Calculations on the etch reaction LaCl3(s) + SMe2(g) → LaCl3(SMe2)(g) of bulk LaCl3 [P63/m] with HSE06-D3(BJ)//r2SCAN+rVV10 (remark: only r2SCAN+rVV10 has a lab check's verdict) yield an overall ΔE per removed atom of 2.53 eV. Calculations on H diffusion in the fcc Cu matrix, away from grain boundaries with PBEsol (remark: the same calculation in r2SCAN missed its lab check) yield a hopping barrier of interstitial H of 0.40 eV.